DFT results

Within AFQMC, KTlI2 [R3m] is found to have a cohesive energy of 2.708 eV/atom.
B4NP2As [Pmm2] was studied in AFQMC, where its cohesive energy equals 5.072 eV/atom.
Within AFQMC, CaTlSeBr [#160] is found to have a cohesive energy of 3.663 eV/atom.
Within AFQMC, ordered Rb0.5K0.5Br [#166] is found to have a cohesive energy of 3.107 eV/atom.
Within AFQMC, Al2SiS [I-42d] is found to have a cohesive energy of 4.194 eV/atom.
Within AFQMC, ordered Sr0.5Ca0.5O [#123] is found to have a cohesive energy of 5.313 eV/atom.
MgGeTeO6 [#149] was studied in AFQMC, where its cohesive energy equals 4.544 eV/atom.
ordered BeTe0.25S0.75 [#6] was studied in AFQMC, where its cohesive energy equals 4.112 eV/atom.
ICl [Cm] was studied in AFQMC, where its cohesive energy equals 1.503 eV/atom.
Within AFQMC, zinc silicon nitride [#166] is found to have a cohesive energy of 4.475 eV/atom.
Within AFQMC, ordered PbS0.5Te0.5 [#166] is found to have a cohesive energy of 3.547 eV/atom.
Within AFQMC, cesium hydrosulfide [#160] is found to have a cohesive energy of 2.972 eV/atom.
BaMgO2 [#129] was studied in AFQMC, where its cohesive energy equals 5.086 eV/atom.
Within AFQMC, B5P2AsBi2 [#5] is found to have a cohesive energy of 4.372 eV/atom.
Within AFQMC, BaSrPI [#160] is found to have a cohesive energy of 3.766 eV/atom.
Within AFQMC, elpasolite Na2LiAlH6 is found to have a cohesive energy of 2.468 eV/atom.
calcium fluoride [#136] was studied in AFQMC, where its cohesive energy equals 5.331 eV/atom. Experiment gives CaF2 (Fm-3m) a cohesive energy of 1549 kJ/mol, or 5.351 eV per atom (atomization energy of the solid, per formula unit).
RbLi2F3 [#139] was studied in AFQMC, where its cohesive energy equals 4.220 eV/atom.
Within AFQMC, Pb2SeTe [R-3m] is found to have a cohesive energy of 3.454 eV/atom.
ordered Ba0.5Ca0.5O [#123] was studied in AFQMC, where its cohesive energy equals 5.098 eV/atom.
BaAg2S2 [#164] was studied in AFQMC, where its cohesive energy equals 3.742 eV/atom.
Within AFQMC, chalcopyrite BeGeN2 is found to have a cohesive energy of 5.094 eV/atom.
zinc-blende indium phosphide was studied in AFQMC, where its cohesive energy equals 3.386 eV/atom. In experiments on it, the cohesive energy is 3.48 eV per atom.
Within AFQMC, BaBi2Te4 [#166] is found to have a cohesive energy of 3.076 eV/atom.
strontium carbide-II was studied in AFQMC, where its cohesive energy equals 5.736 eV/atom.
Within AFQMC, AlB2As3 [#8] is found to have a cohesive energy of 4.172 eV/atom.
Within AFQMC, Tl2H2I3Br [#42] is found to have a cohesive energy of 2.302 eV/atom.
Within AFQMC, CuAu-ordered CuInS2 [P-4m2] is found to have a cohesive energy of 3.722 eV/atom.
Within AFQMC, Mg3BeN2O [#123] is found to have a cohesive energy of 4.438 eV/atom.
BaBiAsO6 [#149] was studied in AFQMC, where its cohesive energy equals 4.355 eV/atom.
Within AFQMC, LiH3O2 [#12] is found to have a cohesive energy of 3.770 eV/atom.
HP3-silicon disulfide was studied in AFQMC, where its cohesive energy equals 4.365 eV/atom. In experiments on SiS2 (Ibam), the cohesive energy is 4.21 eV per atom (heats of formation).